orthorhombic MnVO<sub>4</sub> in Pmn2<sub>1</sub>, #31 by GGA-PBE -> density of states within about 0.4 eV of the Fermi energy 0.335 states/eV per atom, spin polarization ratio near the Fermi energy 75.26 %, maximum spin magnetic moment on a single atom 2.471 μ_B
orthorhombic ordered NbW<sub>0.5</sub>Mo<sub>0.5</sub>Te<sub>4</sub> in Pmm2, #25 by LDA (remark: doubtful) -> density of states within about 0.4 eV of the Fermi energy 0.522 states/eV per atom